Simulation summary

MgSc<sub>5</sub>CuNi<sub>5</sub> (space group Cm, no. 8) | HSEsol | electronic density of states near the Fermi level (within about 0.4 eV) 0.495 states/eV per atom
Zr<sub>3</sub>Ag (space group Pm-3n, no. 223) | HSE12s | electronic density of states near the Fermi level (within about 0.4 eV) 0.895 states/eV per atom